First-principles data

When a bilayer of H-MoSTe (Te-Mo-S from the bottom) on WSe2 midway between AbA BaB and AbA CbC stacking (stacking notation starts at the bottom, capitals mark anions, common in-plane lattice imposed on the layers) is calculated with optB86b-vdW (remark: not checked against measurements), the electrostatic potential step (vacuum above minus below) is -1372.7 mV.